DFT results

Compound  Space group  System  Method  Remark  ¹¹⁵In HFC tensor principal value closest to zero [MHz]  Principal ¹¹⁵In hyperfine coupling constant of intermediate magnitude [MHz]  ¹¹⁵In HFC tensor principal value of greatest magnitude [MHz]
zinc-blende InP  F-43m, cubic  S<sub>P</sub>-Va<sub>In</sub> pair, charge 0, spin 1, about Cs symmetry, nucleus: In with 4 P at 2.55 to 2.57 Å, 2.55 Å from the atom with the most spin, mean of 2 alike  hybrid DFT (HSE06)  the ground state is unsure; the isotropic part lacks core polarization  -46.9  -50.7  -53.4
cubic In<sub>2</sub>O<sub>3</sub>  -  Zr<sub>In</sub>-O<sub>i</sub> pair, charge 0, spin 1/2, on the In site with 6 O at a mean 2.19 Å, about C1 symmetry, nucleus: In with 6 O at 2.09 to 2.22 Å, 3.8 Å from the atom with the most spin  hybrid DFT (HSE06)  this charge is never the stable one; the isotropic part lacks core polarization  -36.6  -45.6  -45.7